Computed values

CsK2AsO4 (I-42m) was studied in LDA (remark: doubtful: it includes the strain energy of another functional's geometry), where its formation energy equals -1.9 eV atom⁻¹.
Within DD-r2SCANH, tetragonal Hf₂Ni₂AlAs (I4̄2d) is found to have a calculated direct band gap of 0.855 eV.
Within r²SCAN, tetragonal Mn₅Fe₂Ni₇ (P4/mmm) is found to have an average volume per atom of 12 Å³/atom.
orthorhombic CrRu₂MgZn (Pmmn) (biaxial ε_∥ = +0.75%, (100) plane) was studied in SevenNet-0 (machine-learned potential), where its total energy per atom referenced to zero strain equals 1.162 meV per atom and its average of the two in-plane principal stresses (tension taken as positive) equals 1.651 GPa.